Simulation summary

| compound | space group | system | method | remark | result |
|---|---|---|---|---|---|
| ZrGeO4 | I41/a | Li substituting for Zr, 1 in 8 | PET-OMat-S (machine-learned potential) | - | substitution energy 11.23 eV |
| PdRhTi4 | No. 123 | neutral Rh-site vacancy, vs. pure elements, 54 atoms/cell | vdW-DF2 | doubtful: it includes the strain energy of another functional's geometry | formation energy 2.12 eV |
| Pt3NiAl4 | P4/mmm | - | r2SCAN | - | volume 13.8 Å³ per atom |
| Fr2TlRhF6 | Fm-3m | - | PBEsol | - | bulk modulus 40 GPa |
| Pd5YMgP2 | No. 123 | - | MS-B86bl | - | density of states within about 0.4 eV of the Fermi level 0.269 states/eV per atom |
| Zn2CdMgSe2S2 | No. 8 | - | PBEsol | - | volume 23.0 Å³ per atom |
| CuPd2Zr | No. 59 | - | EAM (force field) | - | bulk modulus 157 GPa |
| Cu13Pd3 | No. 38 | - | PBEsol | - | density of states within about 0.4 eV of the Fermi level 0.315 states/eV per atom |
| Ga4As3N | No. 221 | - | HSE06 | - | computed band gap 0.00 eV |
| Cu2Nb | No. 191 | (10-11) surface, 10.5 Å thin film | PBEsol | - | surface energy 2.28 J/m² |
| Sn3Pb5Te8 | No. 65 | substitutional Ge on the Pb site (site 3 of 3), 1-in-10 replacement | MACE-MPA-0 (machine-learned potential) | doubtful: the cells may differ in a second way, such as a distortion that only some of them made, so their differences needn't come from the stated change | substitution energy 0.78 eV |
| InGa3PAs3 | P3m1 | Te substituting for P, 1 in 4 | PBEsol+D3 | doubtful: it includes the strain energy of another functional's geometry | substitution energy 0.50 eV |
| AgCoBa2N | No. 123 | neutral Co-site vacancy, vs. pure elements, 30 atoms/cell | r2SCAN+rVV10 | doubtful: the cells may be in different spin or electronic states, so their differences needn't come from the stated change | formation energy 0.76 eV |
| HCoOCl | No. 186 | (11-20) surface, 8.2 Å thin film | HSE06 | - | computed band gap 4.22 eV |
| Zn2SnRb2Te4 | No. 2 | - | r2SCAN | - | computed widest gap near the Fermi level 0.584 eV; computed gap between filled and empty levels 0.584 eV |
| Zn2RhTa | No. 35 | - | LDA | - | computed band gap 0.00 eV |